Sc3Te [Pnma] was studied in DFT (r2SCAN), where its N(E$_{F}$) equals 0.39 per eV per atom.
Within DFT (r2SCAN), RhAuZn$_{6}$ [Fmmm] is found to have a N(E$_{F}$) of 0.33 per eV per atom.